First-principles data

| Compound | Case | Theory | Remark | Result |
|---|---|---|---|---|
| gas-phase abstraction Pt(CH3)2(cod) + O → Pt(cyclo[CH2CH2CHCHCH2CHCHCH])(CH3)2 + OH | cod: 1,5-cyclooctadiene | PBE0-D3(BJ)//ωB97X-D3(BJ) | the same calculation in ωB97M-V missed its lab check on transition metals' reaction enthalpies | 298 K reaction enthalpy -64.4 kJ/mol |
| gas-phase proton-transfer reaction Ga(CH3)3 + CH3CH2OH → Ga(CH3CH2O)(CH3)2 + CH4 | - | PBE0-D3(BJ)//ωB97X-D3(BJ) | - | 298 K reaction enthalpy -85.6 kJ/mol |
| gas-phase ligand-exchange reaction ReF6 + TiCl4 → ReClF5 + TiCl3F | - | CCSD(T)//ωB97X-D3(BJ) | not checked against measurements; strong spin-orbit coupling is left out | 298 K reaction enthalpy -13.7 kJ/mol |
| gas-phase proton-transfer reaction TaH3(CH3O)2 + H2 → TaH4(CH3O) + CH3OH | - | PBE0-D3(BJ)//ωB97X-D3(BJ) | the same calculation in ωB97M-V missed its lab check on transition metals' reaction enthalpies | 298 K reaction enthalpy 194.9 kJ/mol |
| gas-phase ligand-exchange reaction TaCl5 + GeH4 → TaHCl4 + GeH3Cl | - | ωB97M-V//ωB97X-D3(BJ) | not checked against measurements | 298 K reaction enthalpy 50.8 kJ/mol; molar Gibbs energy change on reaction at 100 °C and a pressure of 1 bar 39.7 kJ/mol; molar Gibbs energy change on reaction at 200 °C and a pressure of 1 bar 36.6 kJ/mol; molar Gibbs energy change on reaction at 300 °C and a pressure of 1 bar 33.4 kJ/mol; molar Gibbs energy change on reaction at 400 °C and a pressure of 1 bar 30.2 kJ/mol |
| gas-phase reaction Pt(CH3)2(cod) + Al(CH3)2Cl → Pt(CH3)Cl(cod) + Al(CH3)3 | cod: 1,5-cyclooctadiene | r2SCAN-D4//ωB97X-D3(BJ) | not checked against measurements | 298 K reaction enthalpy 51.9 kJ/mol |
| gas-phase ligand-exchange reaction NbCl5 + Ga(CH3)3 → Nb(CH3)Cl4 + Ga(CH3)2Cl | - | PW6B95-D3(BJ)//ωB97X-D3(BJ) | not checked against measurements | 298 K reaction enthalpy -30.6 kJ/mol |
| gas-phase insertion pathway from Sn(CH3)4 + GeH2 to Sn(GeH2CH3)(CH3)3 | - | r2SCAN-D4//ωB97X-D3(BJ) | - | 298 K reaction enthalpy -217.8 kJ/mol |
| the gas-phase protolysis InCl3 + HN(CH3)2 → In(N(CH3)2)Cl2 + HCl | - | CCSD(T)//ωB97X-D3(BJ) | - | 298 K reaction enthalpy 76.6 kJ/mol |
| gas-phase proton-transfer reaction IrF5I + HI → IrF4I2 + HF | - | PW6B95-D3(BJ)//ωB97X-D3(BJ) | the same calculation in ωB97M-V missed its lab check on transition metals' reaction enthalpies; a species has a lower, rearranged form; strong spin-orbit coupling is left out | 298 K reaction enthalpy -105.9 kJ/mol |
| gas-phase ligand-exchange reaction TaH3F2 + AlH3 → TaH4F + AlH2F | - | r2SCAN-D4//ωB97X-D3(BJ) | not checked against measurements | 298 K reaction enthalpy 51.5 kJ/mol |
| gas-phase proton-transfer reaction Nb(OH)3Cl2 + H2O → Nb(OH)4Cl + HCl | - | ωB97M-V//ωB97X-D3(BJ) | this method missed its lab check on transition metals' reaction enthalpies | 298 K reaction enthalpy 7.9 kJ/mol; molar Gibbs energy change on reaction at 100 °C and a pressure of 1 bar 11.4 kJ/mol; molar Gibbs energy change on reaction at 200 °C and a pressure of 1 bar 12.1 kJ/mol; molar Gibbs energy change on reaction at 300 °C and a pressure of 1 bar 12.6 kJ/mol; molar Gibbs energy change on reaction at 400 °C and a pressure of 1 bar 12.9 kJ/mol |
| gas-phase protolysis WHCp2I + HI → WCp2I2 + H2 | - | ωB97M-V//ωB97X-D3(BJ) | this method missed its lab check on transition metals' reaction enthalpies | 298 K reaction enthalpy -52.9 kJ/mol; molar Gibbs energy change on reaction at 100 °C and a pressure of 1 bar -38.8 kJ/mol; molar Gibbs energy change on reaction at 200 °C and a pressure of 1 bar -35.0 kJ/mol; molar Gibbs energy change on reaction at 300 °C and a pressure of 1 bar -31.4 kJ/mol; molar Gibbs energy change on reaction at 400 °C and a pressure of 1 bar -27.9 kJ/mol |
| gas-phase abstraction Si(CH3)3(N(CH3)2) + Br → Si(CH2)(CH3)2(N(CH3)2) + HBr | - | CCSD(T)//ωB97X-D3(BJ) | - | 298 K reaction enthalpy 55.7 kJ/mol |
| the gas-phase abstraction Si(OCH3)4 + Br → Si(OCH2)(OCH3)3 + HBr | - | ωB97M-V//ωB97X-D3(BJ) | - | 298 K reaction enthalpy 45.9 kJ/mol; molar Gibbs energy change on reaction at 100 °C and a pressure of 1 bar 31.0 kJ/mol; molar Gibbs energy change on reaction at 200 °C and a pressure of 1 bar 26.4 kJ/mol; molar Gibbs energy change on reaction at 300 °C and a pressure of 1 bar 21.5 kJ/mol; molar Gibbs energy change on reaction at 400 °C and a pressure of 1 bar 16.6 kJ/mol |
| gas-phase ligand-exchange reaction HfF4 + In(CH3)3 → Hf(CH3)F3 + In(CH3)2F | - | PW6B95-D3(BJ)//ωB97X-D3(BJ) | not checked against measurements | 298 K reaction enthalpy 89.5 kJ/mol |
| the gas-phase protolysis Ti(CH3)Cl3 + (CH3)3CNH2 → Ti((CH3)3CNH)Cl3 + CH4 | - | CCSD(T)//ωB97X-D3(BJ) | the same calculation in ωB97M-V missed its lab check on transition metals' reaction enthalpies | 298 K reaction enthalpy -128.5 kJ/mol |
| the gas-phase oxidative addition Cu(hfac) + HCl → CuH(hfac)Cl | hfac: hexafluoroacetylacetonate | ωB97M-V//ωB97X-D3(BJ) | this method missed its lab check on transition metals' reaction enthalpies; a species has a lower, rearranged form; a species is a high-lying triplet, not what would really form | 298 K reaction enthalpy 172.5 kJ/mol; molar Gibbs energy change on reaction at 100 °C and a pressure of 1 bar 216.7 kJ/mol; molar Gibbs energy change on reaction at 200 °C and a pressure of 1 bar 228.9 kJ/mol; molar Gibbs energy change on reaction at 300 °C and a pressure of 1 bar 240.9 kJ/mol; molar Gibbs energy change on reaction at 400 °C and a pressure of 1 bar 252.7 kJ/mol |
| gas-phase ligand-exchange reaction SiF4 + GeH4 → SiHF3 + GeH3F | - | PBE0-D3(BJ)//ωB97X-D3(BJ) | not checked against measurements | 298 K reaction enthalpy 88.8 kJ/mol |
| the gas-phase oxidative addition Ru(tmm)(CO)2 + GeH4 → RuH(GeH3)(tmm)(CO)2 | tmm: trimethylenemethane | PW6B95-D3(BJ)//ωB97X-D3(BJ) | the same calculation in ωB97M-V missed its lab check on transition metals' reaction enthalpies; a species has a lower, rearranged form; the bond is only partly broken in the product | 298 K reaction enthalpy -98.3 kJ/mol |
| reaction RuOF4 + CH3CH(CH3)OH → RuO(CH3CH(CH3)O)F3 + HF in the gas phase | - | r2SCAN-D4//ωB97X-D3(BJ) | the same calculation in ωB97M-V missed its lab check on transition metals' reaction enthalpies | 298 K reaction enthalpy -58.6 kJ/mol |
| the gas-phase ligand exchange Ti(N(CH3)2)2Cl2 + AlH3 → TiH(N(CH3)2)2Cl + AlH2Cl | - | CCSD(T)//ωB97X-D3(BJ) | not checked against measurements | 298 K reaction enthalpy 32.4 kJ/mol |
| gas-phase proton-transfer reaction Mo(NH2)2F4 + NH3 → Mo(NH2)3F3 + HF | - | ωB97M-V//ωB97X-D3(BJ) | this method missed its lab check on transition metals' reaction enthalpies | 298 K reaction enthalpy 33.8 kJ/mol; molar Gibbs energy change on reaction at 100 °C and a pressure of 1 bar 40.3 kJ/mol; molar Gibbs energy change on reaction at 200 °C and a pressure of 1 bar 41.4 kJ/mol; molar Gibbs energy change on reaction at 300 °C and a pressure of 1 bar 42.4 kJ/mol; molar Gibbs energy change on reaction at 400 °C and a pressure of 1 bar 43.1 kJ/mol |
| gas-phase ligand-exchange reaction TiH3Cl + AlH3 → TiH4 + AlH2Cl | - | r2SCAN-D4//ωB97X-D3(BJ) | not checked against measurements | 298 K reaction enthalpy 57.0 kJ/mol |